Simulation summary

third intermediate in the aqueous cleavage of the Si-O bond of SiF3-OSi(OH)F2 (a cluster model of SiO2) by OH⁻, 3 further explicit waters, etchant at 1 mol/L, associative path; at this point: adduct
functional: B3LYP-D4/C-PCM
Si-O distance (bond to the leaving group): 1.743 Å

second transition state in the aqueous cleavage of the Si-O bond of Si(OH)2-O in the ring Si(OH)2O(Si(OH)2O)3 (a cluster model of SiO2) by water, 3 further explicit waters, in pure water, associative path; at this point: H transfer
functional: B3LYP-D4/C-PCM
Si-O distance (bond to the leaving group): 1.734 Å
magnitude of the imaginary frequency: 309 cm-1

gas-phase reaction Si(CH3)3(NHSi(CH3)3) + HOSiH2OSiH2OH → Si(CH3)3(OSiH2OSiH2OH) + Si(CH3)3(NH2), second reactant: a molecular model of a pair of neighbouring silanols; surface modeled: silica
functional: ωB97X-D3(BJ)
Si-O distance (new bond in the first product): 1.66 Å
Si-O Mayer bond order (new bond in the first product): 1.02
H-O distance (new bond in the first product): 0.96 Å
H-O Mayer bond order (new bond in the first product): 0.93
Hirshfeld charge on the Si at the reaction site in the first product: 0.45 e
H-N distance (new bond in the second product): 1.01 Å

2nd TS for Si-O cleavage with H2PO4⁻(aq) as the etching species and the Si(OH)2F-OSi(OH)3 cluster standing in for SiO2, 3 further explicit waters, etchant at 1 mol/L, associative path; at this point: Si-O breaks and H transfer
functional: B3LYP-D4/C-PCM
Si-O distance (bond to the leaving group): 1.916 Å
magnitude of the imaginary frequency: 438 cm-1

gaseous SiO2⁻, doublet, anion of: silicon dioxide
functional: ωB97X-D3(BJ)
Si-O distance (center to ligand): 1.552 Å
O-Si-O angle: 138 degrees

second intermediate in the aqueous cleavage of the Si-O bond of Si(OH)2F-OSi(OH)3 (a cluster model of SiO2) by HF with acetic acid, 3 further explicit waters, etchant at 1 mol/L, its parts already together, associative path; at this point: adduct
functional: B3LYP-D4/C-PCM
Si-O distance (bond to the leaving group): 1.901 Å

first intermediate in the aqueous cleavage of the Si-O bond of SiF3-OSiH3 (a cluster model of SiO2) by water (helped by H3PO4), 3 further explicit waters, etchant at 1 mol/L, associative path; at this point: adduct
functional: B3LYP-D4/C-PCM
Si-O distance (bond to the leaving group): 1.667 Å

the transition state of the gas-phase ligand exchange Ir(acac)(CO)2 + SiH3N(CH3)2 → Ir(N(CH3)2)(CO)2 + SiH3OC(CH3)(CHC(CH3)(O)), singlet path, step 1 of 2; acac: acetylacetonate
functional: ωB97X-D3(BJ)
Si-O distance (bond that the reaction forms): 2.07 Å
Si-O Mayer bond order (bond that the reaction forms): 0.47

second transition state in the aqueous cleavage of the Si-O bond of Si(C3H7)(OH)2-OSiH3 (a cluster model of a low-k film or a silane's monolayer) by HF2⁻, 3 further explicit waters, etchant at 1 mol/L, associative path; at this point: Si-O breaks and H transfer
functional: B3LYP-D4/C-PCM
Si-O distance (bond to the leaving group): 2.269 Å
magnitude of the imaginary frequency: 119 cm-1

first intermediate in the aqueous cleavage of the Si-O bond of Si(OSi(OH)3)F2-OSi(OH)3 (a cluster model of SiO2) by water, 3 further explicit waters, in pure water, associative path; at this point: adduct
functional: B3LYP-D4/C-PCM
Si-O distance (bond to the leaving group): 1.632 Å

2nd TS for Si-O cleavage with OH⁻(aq) as the etching species and the SiF3-OSi(OH)3 cluster standing in for SiO2, 3 further explicit waters, etchant at 1 mol/L, associative path; at this point: Si-O forms
functional: B3LYP-D4/C-PCM
Si-O distance (bond to the leaving group): 1.695 Å
magnitude of the imaginary frequency: 34 cm-1
Si-O distance (forming bond): 2.730 Å
angle between the forming bond and the bond to the leaving group: 84 degrees

second transition state in the aqueous cleavage of the Si-O bond of Si(OSiH3)F2-OSiH3 (a cluster model of SiO2) by water (helped by NH4⁺), 3 further explicit waters, etchant at 1 mol/L, associative path; at this point: H transfer
functional: B3LYP-D4/C-PCM
Si-O distance (bond to the leaving group): 1.647 Å
magnitude of the imaginary frequency: 533 cm-1

INT2 for Si–O bond cleavage in SiF3-OSi(OH)3 (SiO2 cluster model) by aqueous HF2⁻, 3 further explicit waters, etchant at 1 mol/L, associative path; at this point: adduct
functional: B3LYP-D4/C-PCM
Si-O distance (bond to the leaving group): 1.740 Å

third transition state in the aqueous cleavage of the Si-O bond of Si(OSiH3)2F-OSiH3 (a cluster model of SiO2) by H2O2 (keeping its O-O bond), 3 further explicit waters, etchant at 1 mol/L, associative path; at this point: Si-O breaks
functional: B3LYP-D4/C-PCM
Si-O distance (bond to the leaving group): 2.316 Å
magnitude of the imaginary frequency: 123 cm-1

first intermediate in the aqueous cleavage of the Si-O bond of Si(OH)3-OAl(OH)2(H2O) (a cluster model of a silicate of Al) by acid hydrolysis with H3O⁺, 3 further explicit waters, etchant at 1 mol/L, associative path; at this point: adduct
functional: B3LYP-D4/C-PCM
Si-O distance (bond to the leaving group): 1.775 Å

first transition state in the aqueous cleavage of the Si-O bond of Si(OH)3-OAs(OH)2 (a cluster model of arsenic-doped oxide) by H3PO4, 3 further explicit waters, etchant at 1 mol/L, associative path; at this point: Si-O forms
functional: B3LYP-D4/C-PCM
Si-O distance (bond to the leaving group): 1.648 Å
magnitude of the imaginary frequency: 124 cm-1
Si-O distance (forming bond): 2.174 Å
angle between the forming bond and the bond to the leaving group: 83 degrees